Simulation summary

Formula  Case  Method  Average distance between the defect B atom and 2 neighboring O atoms [Å]
B1 magnesium monoxide  defect pair of B on the Mg site and Ga on the Mg site (B_Mg–Ga_Mg), q = 0, point group Cs  PBEsol at r2SCAN's lattice  1.384